First-principles data

RuAl7 in P2/m was studied in PBEsol+DMFT, where its long-time d-shell moment in the paramagnet (maximum over sites) equals 0.077 μ_B, its largest instantaneous d-electron local moment equals 1.407 μ_B and its mass enhancement m*/m equals 1.039.